Formula  Symmetry  Case  Theory  Remark  Result
tetragonal ZnLi$_2$SiS$_4$(100)  I-4  11.1 Å thick layer  PBEsol  -  electron affinity 3.52 eV
orthorhombic Ga$_3$NAsSb(100)  Imm2  5.6 Å thick layer  HISS  -  computed band gap 0.32 eV
triclinic Fe$_2$Ir$_5$Rh$_5$ intermetallic  P-1  -  PBEsol  not the ground state  density of states within about 0.4 eV of the Fermi level 1.147 states/eV per atom; spin polarisation near the Fermi level 4.23 %; largest spin moment on one atom 2.417 μB
orthorhombic YIrGa intermetallic  Pnma  Ti on the Y site (TiY), sublattice concentration 1/8  LDA  -  density of states within about 0.4 eV of the Fermi level 0.578 states/eV per atom
CoTe  P4/nmm  -  PBEsol+DMFT  -  largest lasting moment of a d shell in the paramagnet 0.245 μB; largest instantaneous moment of a d shell 1.446 μB; mass enhancement of the quasiparticles 1.406
SrZrPI  R3m  (11-20) surface, 8.1 Å film  rMS-RPBEl  -  ionization energy 2.09 eV
monoclinic ordered Cs$_{0.6}$Li$_{0.4}$Br  Cm  S on the Br site (SBr) (3-fold site), sublattice concentration 1/15  PBEsol  -  computed widest gap near the Fermi level 3.120 eV; computed gap between filled and empty levels 0.633 eV
niobium nickel arsenide (NbNiAs)  -  (100) thin film, thickness of about 9 Å, with substitution of the outermost As by Ge  r²SCAN  -  work function 4.81 eV